amorphous Cu50Ta50 with one Cu atom replaced by Mg, site average; PBEsol on r2SCAN geometries (remark: not checked against measurements; a learned potential made the glass; only 2 sites gave a value; sites were chosen for an easy hop of the host's atom); energy gained on bringing a Cu vacancy from far away to a neighbouring site: 0.25 eV
amorphous Cu50Ta50 with one Cu atom replaced by Na, site average; DFT-r2SCAN (remark: not checked against measurements; a learned potential made the glass; only 2 sites gave a value; sites were chosen for an easy hop of the host's atom); energy gained on bringing a Cu vacancy from far away to a neighbouring site: 0.43 eV